Calculated properties

Ge-I | r2SCAN meta-GGA | density: 5.28 g/cm³ | energy above competing phases: 1 meV/atom | cohesive energy: 3.88 eV/atom; vs measured: density 5.32 g/cm³ (α), cohesive energy 3.85 eV per atom (experimental)